[r2SCAN on HSE06 geometries] rutile GeO2 [P42/mnm], Mo on Ge's site, charge +1, spin 1/2, about D2h symmetry, nucleus: Mo with 6 O at 1.92 to 1.94 Å, part of the defect and with the most spin: net spin on the atom (in its Voronoi cell) = 0.810 electrons
[optB86b-vdW on r2SCAN geometries] MoN [Pnma], dissolved Hf, rich limits set by the pure elements or spontaneous vacancies, ignoring other compounds (remark: the same calculation in r2SCAN missed its lab check; the perfect host can distort, which makes this less sure; this route is in doubt): equilibrium activation energy of diffusion by Mo vacancies, from its most stable site (Mo-rich) = 3.86 eV, equilibrium activation energy of diffusion by Mo vacancies, from its most stable site (N-rich) = 2.78 eV
[r2SCAN] 2H-WSe2 [P63/mmc], P on Se's site next to Ta on W's site, 2H polytype, at the measured lattice, charge 0, Cs symmetry, atom: the defect's P, with 2 W and 1 Ta as neighbours: single-atom (Einstein) wavenumber (stiffest axis, with all other atoms held) = 358 cm-1, single-atom (Einstein) wavenumber (middle axis, with all other atoms held) = 345 cm-1, single-atom (Einstein) wavenumber (softest axis, with all other atoms held) = 328 cm-1
[PBEsol ΔSCF on r2SCAN+rVV10 geometries] bare, distorted (100) surface of cubic TaN, C atom (bonded to 3 H and In, and to Ta of the surface; one of 2 alike) of intact adsorbed InMe3, at a coverage of 0.65/nm² (remark: its lab check passed, but had no case like this; the thin slab distorts; the surface is metastable, as it has a lower form; the slab is probably too thin, so it may be 0.4 eV off; at best metastable, as a reacted form is lower): core-level C 1s binding energy (from the Fermi level, calibrated to one measured line) = 284.60 eV
[r2SCAN ΔSCF] Ge (germanium), Ga–N complex (Ga_Ge–N_Ge), at the measured lattice, charge 0, atom: N with 3 Ge at 2.08 to 2.09 Å and 1 Ga at 2.18 Å, part of the defect (remark: such values missed their lab check; one k-point can split like atoms by about 0.3 eV): initial-state part of the N 1s shift (relative to N on Ge's site at charge -1) = 1.53 eV
[ωB97X-D3(BJ)] gas-phase reaction SiHCl₂OCH₃ + CH₃OH → SiHCl(OCH₃)₂ + HCl: activation entropy at 298 K and 1 bar (from separated reactants, singlet path) = -173.0 J/(mol K), zero-point contribution to the activation enthalpy (from separated reactants, singlet path) = 3.9 kJ/mol
[r2SCAN+rVV10] one F atom on free-standing graphene with a single C vacancy whose 3 rim atoms are replaced by N (remark: the atom probably desorbs more easily than it passes): zero-point correction to the barrier to pass through the sheet from where it lands = 0.01 eV
[PBEsol ΔSCF on r2SCAN+rVV10 geometries] Si0.5Ge0.5(100)-(2×1), with one H on each dimer atom, C atom (in C2H6In; bonded to 3 H and In; one of 2 alike) of the adsorbed product of the step Si-H* + InMe3 → Si-InMe2* + CH4, coverage 0.82 per nm² (remark: its lab check passed, but had no case like this; one random arrangement of the alloy; the product may have lower forms): core-level C 1s binding energy (from the vacuum level of the adsorbate-free surface, calibrated to one measured line) = 288.21 eV
[r2SCAN] polar o-HfO₂ with 6.25% of the cations replaced by Y and 1.56% of the O sites left vacant as compensation, (001) film with εxx = εyy = -3% in the film plane, one Hf₃₀Y₂O₆₃ SQS supercell, homogeneous reversal via space group Pbcm, O atoms traversing the cation planes (remark: the same calculation in r2SCAN+rVV10 missed its lab check; real films switch at far lower fields): intrinsic coercive field from the path's steepest slope (forward) = 19.5 MV/cm, intrinsic coercive field from the path's steepest slope (backward) = 19.1 MV/cm
[DD-PBE0 on HSE06 geometries] HfZrO₄ (HZO) [Pc], W–Y complex (W_Hf–Y_Zr), polar orthorhombic phase, Hf and Zr in alternate (001) planes, charge -1, spin 1, about C1 symmetry, nucleus: O with 1 W at 2.10 Å, 2 Zr at 2.15 to 2.30 Å and 1 Hf at 2.22 Å, 2.1 Å from the atom with the most spin: isotropic ¹⁷O hyperfine coupling a = 1.26 MHz, axial ¹⁷O hyperfine coupling b (A∥ = a + 2b) = 1.85 MHz, net spin on the atom (in its Voronoi cell) = 0.060 electrons
[r2SCAN] non-crystalline Ga₂O₃, O atom (neighbours Ga at 1.85 Å (which has 4 O), Ga at 1.88 Å (3 O), Ga at 1.90 Å (5 O); 5.4 Å from the defect) at an O vacancy holding one H (charge 0; as H on metal; the missing O was bonded to 3 Ga; nearest metals Ga at 2.0 Å, Ga at 2.1 Å, Ga at 2.1 Å, Ga at 3.0 Å and Ga at 3.2 Å) (remark: a learned potential made the glass; this form is never the stable one in HSE06): net s spin on the atom (in its PAW sphere) = 0.005 electrons, net p spin on the atom (in its PAW sphere) = 0.049 electrons
[r2SCAN] GaSb (gallium antimonide), Ga–Te complex (Ga_Sb–Te_Sb), charge -1, atom: Sb with 4 Ga at 2.64 to 2.69 Å, 4.3 Å from the defect: Bader charge of Sb (ground state) = -0.32 e, change in the Bader charge of Sb (from the perfect crystal) = -0.01 e